DFT results

crystal & case & theory & remark & Hf 4f7/2 core ionization energy (relative to the vacuum level of the surface with no adsorbate, calibrated using one experimental peak) [eV] \\
\hline
OH-terminated amorphous HfO$_{2}$ (6.7 OH nm⁻²) & Hf atom (in C6H16HfN2; bonded to 2 N, and to 3 O of the surface) of the adsorbed product of the step O-H* + O-Hf(NEtMe)3* → (O)2Hf(NEtMe)2* + HNEtMe (earlier: Hf(NEtMe)4 binds at O-H and loses NEtMe as HNEtMe), surface coverage 0.84 nm⁻² & HSE06 ΔSCF on r2SCAN+rVV10 geometries & its lab check passed, but had no case like this; one small patch, and a learned potential made the glass; its calibration, in a metal, may not carry over; the product may have lower forms; less sure for a transition metal in a compound & 20.18 \\